1. ordered Al$_{0.75}$In$_{0.25}$N (space group P$\bar{4}$3m): HSEsol computed band gap 3.72 eV